Computed values

Task: estimate the r2SCAN meta-GGA result for rhombohedral La3ZrAl8 (R3m).
Answer: maximum ρλ over the transport axes 39.4 ×10⁻¹⁶ Ω m²

Q: What does r2SCAN meta-GGA give for tetragonal CaRhPd2B (P4/mmm)?
A: The maximum ρλ over the transport axes is 49.8 ×10⁻¹⁶ Ω m².